ScRe$_2$O$_6$ in P2$_1$/c; DFT (r2SCAN); elastic constant (C46): -58.8 GPa
DyFeGe$_2$O$_7$ in C2/m; r²SCAN+U (remark: elastically unstable); elastic constant (C46): -30.5 GPa
Y$_7$In$_3$N$_2$ in Cmmm; DFT (r2SCAN); elastic constant (C44): 49.2 GPa; elastic constant (C55): 63.7 GPa; elastic constant (C66): 40.1 GPa
PdSiS$_3$ in C2/m; r²SCAN+rVV10; elastic constant (C11): 34.7 GPa; elastic constant (C12): 9.1 GPa; elastic constant (C13): 12.5 GPa; elastic constant (C22): 157 GPa; elastic constant (C23): 18.5 GPa; elastic constant (C33): 32.3 GPa
ZnAl$_2$SiO$_6$ in C2/c; DFT (r2SCAN); elastic constant (C46): 11.1 GPa
CaMg$_3$ in P6$_3$/mmc; DFT (r2SCAN); elastic constant (C11): 41.5 GPa; elastic constant (C12): 33.3 GPa; elastic constant (C13): 15.6 GPa; elastic constant (C33): 71.7 GPa; elastic constant (C44): 20.6 GPa
KPdHfF7 in Pnna; DFT (r2SCAN); elastic constant (C11): 137 GPa; elastic constant (C12): 5.7 GPa; elastic constant (C13): 45.2 GPa; elastic constant (C22): 98.2 GPa; elastic constant (C23): 6.9 GPa; elastic constant (C33): 68.9 GPa
Rh$_4$Sn$_3$Te in Pm; DFT (r2SCAN); elastic constant (C11): 241 GPa; elastic constant (C12): 123 GPa; elastic constant (C13): 114 GPa; elastic constant (C22): 198 GPa; elastic constant (C23): 99.6 GPa; elastic constant (C33): 165 GPa
LiEu3O4 in Pnma; DFT (r2SCAN); elastic constant (C44): 54.9 GPa; elastic constant (C55): 54.8 GPa; elastic constant (C66): 50.8 GPa
MnCrTi$_3$(PO$_4$)$_6$ in P1; r²SCAN+U; elastic constant (C44): 44.9 GPa; elastic constant (C55): 55.1 GPa; elastic constant (C66): 50.3 GPa; elastic constant (C14): 3.7 GPa; elastic constant (C15): 0.5 GPa; elastic constant (C16): -8.8 GPa
Ho$_6$Mn$_{23}$ in Fm$\bar{3}$m; DFT (r2SCAN); elastic constant (C11): 148 GPa; elastic constant (C12): 29.7 GPa; elastic constant (C44): 63.0 GPa
C$_9$H$_3$F$_5$O$_2$ in P$\bar{1}$; r²SCAN+rVV10; elastic constant (C11): 18.7 GPa; elastic constant (C12): 6.9 GPa; elastic constant (C13): 13.8 GPa; elastic constant (C22): 45.3 GPa; elastic constant (C23): 7.8 GPa; elastic constant (C33): 16.7 GPa